Calculated properties

Crystal	Space group	Case	Theory	Remark	Result
O1 Zn1	-	O vacancy adjacent to F substituting for O, lowest-energy structure on the migration pathway	hybrid DFT (HSE06)	a rival form or path lies close; not checked against measurements	lowest principal value of the elastic dipole (positive if it expands the crystal) (charge +1, Fermi level at the valence band top) -3.0 eV; middle principal value of the elastic dipole (positive if it expands the crystal) (charge +1, Fermi level at the valence band top) -2.0 eV; highest principal value of the elastic dipole (positive if it expands the crystal) (charge +1, Fermi level at the valence band top) -0.1 eV
gas-phase dissociative electron attachment e⁻ + MeCpH → C5H5 (SMILES [C]1=CC=CC1) + CH3⁻	-	parent molecule: 1-methylcyclopentadiene	PBE0-D3(BJ)//ωB97X-D3(BJ)	not checked against measurements	thermochemical threshold energy at 0 K 4.61 eV
freestanding ZrO2 membrane with (110) faces and 5 cation layers, derived from the monoclinic P21/c polymorph	-	nothing adsorbed on either face	r2SCAN on r2SCAN+rVV10 geometries	not checked against measurements	surface energy (mean of both faces) 1.69 J/m²; energy relative to the bulk monoclinic (P21/c) phase 812.9 meV per cation; magnitude of the difference between its faces' vacuum levels 0.03 eV
CuAu-I ordered InGaAs2	-	As-on-In antisite, N↑ − N↓ equivalent to 0 μB at q = +2 and 1 μB at q = +1	DFT (r2SCAN)	-	mass-weighted displacement ΔQ between the charge states (+2/+1) 2.12 amu^½ Å; largest displacement of an atom between the charge states (+2/+1) 0.10 Å
underdense amorphous InGaZnO4 of density 5.53 g/cm³	-	In atom (bonded to 4 O; to 5 O without the defect; 2.54 Å from the defect) at an O vacancy holding one H (charge +1; as H on metal; the missing O was bonded to 4 In; nearest metals In at 2.2 Å, In at 2.3 Å, In at 2.5 Å, In at 2.5 Å and Ga at 3.5 Å)	DFT (r2SCAN)	such values missed their lab check, which had only other elements; a learned potential made the glass	quadrupole coupling C_Q of ¹¹⁵In 289 MHz; field-gradient asymmetry η 0.11
GaN(10-10), with one F on each top Ga and one H on each top N	-	etch step *NH + HCl(g) → Cl (on 1 Ga) + *NH-H (HCl splitting its H-Cl bond), 0.99 nm² cell	r2SCAN+rVV10	charges from the smooth valence density	Bader charge of the reacting Ga atom at the transition state 1.76 e; Bader charge of the reacting N atom at the transition state -1.57 e; Bader charge of the reacting Cl atom at the transition state -0.54 e; Bader charge of the reacting H atom at the transition state 0.45 e
amorphous In-Ga-Zn-O (In:Ga:Zn = 2:3:1)	-	O atom (bonded to 3 Ga; 3.09 Å from the defect) at an O vacancy (charge +2; the missing O was bonded to 1 In and 2 Ga; nearest metals In at 2.1 Å, Ga at 2.3 Å, Ga at 2.5 Å, Ga at 2.6 Å and Ga at 3.5 Å)	HSE06 on r2SCAN geometries	such values missed their lab check; a learned potential made the glass	quadrupole coupling C_Q of ¹⁷O 5.35 MHz
zinc-blende GaP	F-43m	Zr on Ga's site	DFT (r2SCAN)	-	distance from the Zr atom to its nearest neighbour, P (charge +1) 2.51 Å; displacement of the Zr atom from the lattice site (charge +1) 0.16 Å; distance from the Zr atom to its nearest neighbour, P (charge 0) 2.51 Å; displacement of the Zr atom from the lattice site (charge 0) 0.11 Å; distance from the Zr atom to its nearest neighbour, P (charge -1) 2.49 Å; displacement of the Zr atom from the lattice site (charge -1) 0.01 Å
HfO2 in the antipolar orthorhombic phase, space group Pbca (No. 61)	-	coherent with the (111) plane of the polar phase at +2% biaxial strain, in its own most stable orientation	r2SCAN+rVV10	-	mean Bader charge of Hf 2.74 e; mean Bader charge of O -1.37 e
an extra Ru atom in amorphous silicon oxycarbide with 9% C and no H	-	charge +3, Fermi level at mid-gap, mean over cells' lowest sites	HSE06 on r2SCAN geometries	not checked against measurements; the glass is a bond-switching model	solution energy (against a free Ru atom) 3.03 eV
amorphous Al2O3 with 7.2 OH per nm²	-	reaction O-H* + MoCl5 → O-MoCl4* + HCl at a full inhibitor layer of HCOOH (bound by HCOOH + OH* → CHO2* + H2O; 4.5 per nm²), 1.11 nm² cell	r2SCAN+rVV10	not checked against measurements; one patch of a glass that a learned potential made; other bonds change too; the slab has a lower form	reaction energy (from the separated reactants to the adsorbed products) -0.22 eV; reaction energy (from the separated reactants to the separated products) 0.16 eV
H-terminated Si(110) (one H per top-layer Si atom)	-	reaction BuSH → SBu* + H* (by S-H scission, opening one of the surface's Si-Si bonds; BuSH = butanethiol), 1.25 nm² of surface per supercell	r2SCAN+rVV10	-	H-Si distance at the transition state (a bond that the reaction forms) 2.61 Å; S-Si distance at the transition state (a bond that the reaction forms) 2.26 Å; S-H distance at the transition state (a bond that the reaction breaks) 1.37 Å; Si-Si distance at the transition state (a bond that the reaction breaks) 3.41 Å; lower bound on the transition state's imaginary frequency 97 cm-1